Computed values

Zn in fcc Rh (at the Σ3 (112)[1-10] STGB), areal solute density 1.41 atoms/nm²
functional: DFT-PBEsol
remark: the same calculation in r2SCAN missed its lab check
strongest-binding-site segregation energy, relative to the most stable site in bulk Rh (negative if bound): -0.14 eV

bixbyite In2O3 (Ia-3), Al on In's site next to Mo on In's site, charge +1, spin 1, on the In site with 6 O at a mean 2.18 Å and the In site with 6 O at a mean 2.19 Å, about C1 symmetry, nucleus: In with 6 O at 2.16 to 2.28 Å, 3.38 Å from the atom with the most spin
functional: PBEsol on HSE06 geometries
remark: not a gapped ground state in this method
NQCC of ¹¹⁵In: 174 MHz
net spin within the atom's Voronoi cell: 0.018 electrons

dissociation step *Ir(CH2CH)(C2H4) → *Ir(CH2CH) + *C2H4 on the (100) facet of Ir
functional: rev-vdW-DF2
remark: this method missed its lab check; the saddle is mainly another motion than the bond's breaking
intrinsic activation energy of the surface step, from the adsorbed reactant: 0.72 eV

amorphous indium gallium zinc oxide with an atomic ratio of In:Ga:Zn = 2:1:1, Zn atom (bonded to 4 O; to 5 O without the defect; 2.63 Å from the defect) at an O vacancy with one H 2.3 Å away (charge -1; as H on metal; the missing O was bonded to 1 In, 1 Ga and 1 Zn; the metals nearest to the vacant site are Ga at 1.6 Å, In at 1.8 Å, Zn at 2.6 Å, Zn at 2.9 Å and Ga at 3.4 Å)
functional: DFT (r2SCAN)
remark: such values missed their lab check; a learned potential made the glass; metals trap two of the electrons, and in HSE06 such forms are almost never as stable as charge +1
nuclear quadrupole coupling constant C_Q of ⁶⁷Zn: 32.9 MHz
EFG asymmetry parameter η: 0.48

amorphous In-Zn mixed oxide with a molar In-to-Zn ratio of 5:1, O atom (bonded to 2 In and 1 Zn; 3.99 Å from the defect) at an O vacancy (charge 0; the missing O was bonded to 3 In; nearest metals In at 1.6 Å, In at 1.7 Å, In at 2.0 Å and In at 3.8 Å)
functional: HSE06 on r2SCAN geometries
remark: such values missed their lab check; a learned potential made the glass
¹⁷O quadrupole coupling C_Q (eQV_zz/h): 5.10 MHz

zinc-blende GaAs (F-43m), interstitial Ir, charge +2, spin 1/2, about Cs symmetry, nucleus: Ir with 4 As at 2.42 to 2.46 Å and 1 Ga at 2.43 Å, part of the defect and with the most spin
functional: DD-PBE0 on HSE06 geometries
remark: transition-metal guests' couplings missed their lab check; the orbital term is left out, and may be large; the isotropic part lacks core polarization
anisotropic ¹⁹³Ir hyperfine constant b (A∥ = a + 2b): 16.7 MHz

La/V co-substituted Pca2₁ ZrO2 (La on 3.12% of cation sites, V on 3.12% of cation sites), σ = 0, Zr30LaVO64 SQS (one configuration), lowest path found for P reversal of 32 f.u., no constraint on the path
functional: DFT-PBEsol
remark: not checked against measurements
energy barrier for polarization reversal: 13.2 meV per formula unit

Zn diffusion along the coincidence interface of Rh(111) with Al-terminated α-Al2O3(0001), matched at 3:1 surface cells, rotated by 30°, Al2O3 strained by -2.2% and -2.2%
functional: DFT-PBEsol
remark: the same calculation in r2SCAN missed its lab check; an idealized interface; the cell's two interfaces act on each other across the thin layer
Em of the Zn–vacancy complex on Rh sites, ∥ [-101]: 1.74 eV
Em of the Zn–vacancy complex on Rh sites, ∥ [1-21]: 1.74 eV

monoclinic hafnium oxide, F_i-Ba_Hf associate, charge 0, spin 1/2, about C1 symmetry, nucleus: Hf with 7 O at 2.05 to 2.19 Å, 2.08 Å from the atom with the most spin
functional: hybrid DFT (HSE06)
remark: a lower, rearranged state exists
net spin within the atom's Voronoi cell: -0.019 electrons
s contribution to the site's PAW-sphere spin magnetisation: -0.001 electrons
spin-up minus spin-down p occupation in the atom's PAW sphere: -0.001 electrons
atomic d spin population ρd (PAW sphere): -0.019 electrons

amorphous In-Ga oxide (In:Ga = 1:5), In atom (bonded to 6 O; to 5 O without the defect; 3.96 Å from the defect) at interstitial H (charge +1; as a hydroxyl; nearest metals Ga at 2.5 Å, In at 2.6 Å, Ga at 2.6 Å, Ga at 2.7 Å and In at 2.8 Å)
functional: LAK on r2SCAN geometries
remark: such values missed their lab check, which had only other elements; a learned potential made the glass
C_Q(¹¹⁵In): 272 MHz

uncovered (0001) face of ruthenium, band of the symmetric Ru-C stretch of CH2 bonded to C and three Ru (mixed with the skeletal bend at Ru bonded to C and 9 Ru; one mode per cell) at the reacting site before the step ZnEt* → Zn* + Et* (earlier: ZnEt2 dissociates at its bond to Et), 1.0 nm² supercell
functional: r2SCAN+rVV10
mean length of the bonds involved in the stretch: 2.204 Å
Cartesian force constant of the bonded pair projected onto the bond axis: 3.3 eV/Å²
relative weight of the specified vibration in the band: 58 %

one carbon atom introduced into the amorphous Ti42Si8N50 structure, in one cell, at the most stable site, with nearby atoms Si 1.92, Si 1.96, Ti 2.25, Ti 2.25, Ti 2.32, Ti 2.36 Å away, without zero-point energy
functional: RPBE on rescaled r2SCAN geometries
remark: not checked against measurements; a most stable site has a host atom moved to another place, and a lower one may have been missed; a learned potential made the glass
Es at the most stable site per atom (diamond reference): -0.17 eV

the gas-phase protolysis Al(C2H5)(NH2)2 + NH3 → Al(NH2)3 + C2H6
functional: ωB97X-D3(BJ)
activation entropy at 298 K and 1 bar relative to the separated reactants on the singlet surface: -145.4 J/(mol K)
zero-point energy correction to the activation enthalpy from separated reactants (singlet pathway): -3.8 kJ mol⁻¹

amorphous SiO2 of low density, reaction Si-O + NH3 → Si-NH2 + H-O of one molecule with one Si-O bond, lowest found in a search over such bonds
functional: PBE0-D3(BJ) on r2SCAN+rVV10 geometries
remark: the same calculation in r2SCAN+rVV10 missed its lab check on reaction energies; the glass is a bond-switching model
reaction energy relative to the gas-phase molecule and the pristine glass (negative = exothermic): -0.17 eV

elementary step N2O* → NO* + N* on EtCp-covered Mo(110) (2.3 EtCp nm⁻²), 1.75 nm² surface supercell
functional: optB88-vdW//rev-vdW-DF2
remark: not checked against measurements; an adsorbed state may be short-lived; it may split as it lands
reaction energy for separately adsorbed reactants and products: -1.66 eV

Bi_4 cluster on 1L-MoTe2, minimum-energy configuration found, non-reacted with the surface
functional: rev-vdW-DF2
remark: the same calculation in r2SCAN+rVV10 missed its lab check
energy gain per atom on clustering of isolated adatoms (positive if clustering is favorable): 1.94 eV
energy to remove one atom from the cluster as an isolated adatom: 3.11 eV
Eb = (E_slab + n E_atom − E_cluster/slab)/n: 2.40 eV
E_frag (2 + 2 atoms, fragments adsorbed): 2.81 eV

cubic ZnS:Cl (F-43m) with Cl_S on 3.12% of S sites, 8.0×10²⁰ cm⁻³, periodic neutral impurities, r2SCAN lattice of the undoped host, spin-orbit coupling neglected
functional: TASK on r2SCAN geometries
remark: not checked against measurements; the sampled k-points may miss some valleys
Fermi level position above the CBM: 0.840 eV

polar Pca2₁ HfO2 containing Cr on 12.5% of cation sites together with compensating O-site vacancies on 3.12% of O sites, σ = 0, Hf28Cr4O62 SQS (one configuration), lowest path found for P reversal of 32 f.u., no constraint on the path
functional: HSE06 on r2SCAN+rVV10 geometries
remark: not checked against measurements; may not be the barrier out of the starting state; the saddle is unconfirmed; may be too low
energy barrier for polarization reversal: 55.5 meV per formula unit

amorphous In-Ga mixed oxide with a molar In-to-Ga ratio of 1:2, Ga atom (with a share of the trapped electrons; neighbours O at 1.87, 1.88 and 1.90 Å; nearest metal In at 2.51 Å; 2.92 Å from the defect) at an O vacancy holding one H (charge -1; as H on metal; the missing O was bonded to 3 Ga; nearest metals Ga at 1.6 Å, Ga at 2.1 Å, Ga at 2.9 Å, In at 3.1 Å and In at 3.4 Å)
functional: LAK ΔSCF on r2SCAN geometries
remark: not checked against measurements; a learned potential made the glass; metals trap two of the electrons, and in HSE06 such forms are almost never as stable as charge +1; includes a lasting rearrangement of the glass; without the cell's charged background, about 0.2 eV higher per unit of positive charge
EB(Ga 2p) − ⟨EB(Ga 2p, defect-free film)⟩: -0.09 eV

rutile GeO2 (P42/mnm), Sb on Ge's site next to a vacancy of Ge, charge -2, spin 1/2, about C1 symmetry, nucleus: Sb with 6 O at 1.86 to 2.04 Å, part of the defect, 4.44 Å from the atom with the most spin
functional: DD-PBE0 on HSE06 geometries
remark: the sign means little, as η is near 1
CQ(¹²¹Sb): -160 MHz

gas-phase ion-pair formation e⁻ + P(NHMe)3 → P(NHMe)2⁺ + NHMe⁻ + e⁻
functional: PBE0-D3(BJ)//ωB97X-D3(BJ)
remark: not checked against measurements
0 K thermochemical limit for the reaction: 8.46 eV

gaseous ZrCl4(OMe2), name: tetrachloro(dimethyl ether)zirconium
functional: binary-encounter-Bethe (BEB) theory on G0W0 levels//ωB97X-D3(BJ)
remark: not checked against measurements
k_ion (Maxwellian electrons, kBT = 2 eV): 4.4e-16 m³/s
k_ion (Maxwellian electrons, kBT = 3 eV): 4.4e-15 m³/s
k_ion (Maxwellian electrons, kBT = 5 eV): 3.2e-14 m³/s
k_ion (Maxwellian electrons, kBT = 10 eV): 1.8e-13 m³/s

dissociative electron ionisation of an isolated MoO2Cl2(AsH3) molecule giving neutral MoO2Cl(AsH3), Cl⁺ and 2 outgoing electrons
functional: CCSD(T)//ωB97X-D3(BJ)
remark: not checked against measurements; some of this molecule's thresholds have a large triples correction
0 K thermochemical limit for the reaction: 16.33 eV

YF3(010) surface, top Y atom (originally bonded to 8 F) carrying 1 Br (the surface has 1 F fewer), surface unit cell of 1.66 nm²
functional: r2SCAN+rVV10
Bader charge on Y: 2.39 e
Δz(Y), outward positive: -0.01 Å
length of the shortest bond between Y and a surface atom: 2.22 Å
number of surface atoms still bonded to the Y atom: 7

GaSb (F-43m), interstitial O at the Sb core of the 90° Shockley partial, Burgers vector 1/6⟨112⟩, line along ⟨110⟩, glide plane (111), core structure: glide set, with the double-period reconstruction, one defect per 17.3 Å of line
functional: dielectric-dependent r2SCAN hybrid on r2SCAN geometries
remark: the same calculation in r2SCAN missed its lab check in Si; an electronic state is unsure
Eb to the dislocation (q = 0, Eb > 0 attractive): 0.72 eV

Ag diffusion along the coincidence interface of Cu(111) with Al-terminated α-Al2O3(0001), 13:4 lattice match, 13.9° rotation, strains of -4.2% and -4.2% in Al2O3
functional: DFT (r2SCAN)
remark: this method missed its lab check; an idealized interface; the cell's two interfaces act on each other across the thin layer
relative stability of substitutional Ag (energy above the lowest-energy Ag state there): 0.00 eV

the reaction SiH2I2* → SiHI2* + H* on Si-terminated tetragonal WSi2(112) precovered with 5.6 I per nm², 1.24 nm² cell
functional: r2SCAN+rVV10//rev-vdW-DF2
remark: the same calculation in rev-vdW-DF2 missed its lab check on clean surfaces' barriers; the layer has a lower arrangement that the search missed; the barrier may be too high, as the path starts above the reactants' lowest state; the surface itself rearranges; the layer rearranges into a higher form than its reference, and a lower one may exist; may include a further rebuilding of the surface; a lower path, on which other bonds change too, may exist
ETS − E(gas-phase reactant): 1.96 eV

molecule of O2 occupying an interstice in an amorphous oxide of Ga and Zn in the atomic ratio 5:1, void-adjacent site average
functional: DFT (r2SCAN)
remark: a learned potential made the glass; not checked against measurements, and a related check on crystals missed
correlation energy U: 0.17 eV

monoclinic ZrO2 (P21/c), Co on Zr's site, charge 0, spin 5/2, about C1 symmetry, nucleus: Zr with 7 O at 2.05 to 2.26 Å, 3.8 Å from the atom with the most spin
functional: hybrid DFT (HSE06)
remark: not checked against measurements
⁹¹Zr nuclear quadrupole coupling constant (NQCC): -28.9 MHz
EFG asymmetry parameter η: 0.48

HfB2 (hafnium diboride) (P6/mmm), Ni diffusion via vacancies, replacing hafnium, with a hafnium-site vacancy as its partner
functional: DFT (r2SCAN)
remark: not checked against measurements; a lower path may be missing; activation energies built on it missed their lab check
migration barrier within the (001) plane: 4.30 eV
highest saddle-point energy for solute jumps, relative to the most stable solute–vacancy pair: 4.30 eV

MFM capacitor at V = 0 (film: Pca21 Hf0.5Zr0.5O2 (001), both electrodes: W (110)), 8 cation planes thick, ordered alloy, bcc W strained to fit the film, abrupt single-domain model, polarization counted from cubic fluorite, with Sc in place of all the outermost cations and 1/2 O removed for each outermost cation at its top interface, polarized away from the top interface, at the interface that the polarization points toward
functional: r2SCAN+rVV10
remark: not checked against measurements
areal density of Hf(film)–W(electrode) contacts: 15.1 per nm²
minimum d(Hf–W) across the interface (film Hf, electrode W): 2.87 Å
mean separation of film Hf and electrode W atoms in contact across the interface: 3.32 Å

uncovered (110) face of tungsten, C atom (bonded to O and Ru, and to 3 W of the surface) of intact adsorbed RuCpEt(CO)2, adsorbed at a surface density of 0.88 × 10¹⁴ per cm²
functional: r2SCAN+rVV10
d(C–O): 1.36 Å
d(C–Ru): 2.06 Å
smallest r(C–W) to a substrate atom: 2.05 Å
longest C–W bond length to the surface: 2.39 Å
height z (z = 0 at the top heavy atom of the adsorbate-free surface): 1.3 Å